We ran r2SCAN+rVV10 with HSE06 band edges on a fluorine substitutional on tellurium ($\mathrm{F_{Te}}$) in Cu$_2$CdSnTeSe$_3$ [Cm] (optimal growth conditions for forming the defect) (remark: further charges may be stable) and found that its formation energy at the VBM for charge state +1 is 1.01 eV and its formation energy at the VBM for charge state -1 is 1.97 eV.
We ran DFT-HSE06 on a (10$\bar{1}$0)-oriented surface of ZnS (zinc(II) sulfide) [P3m1] (Zn$_2$S$_2$ termination above Zn$_3$S$_3$, from the bulk band edges) and found that its ionization potential (IP) is 6.98 eV. In the lab, ZnS (phase not stated) shows an ionisation energy of 7.5 eV (photothreshold).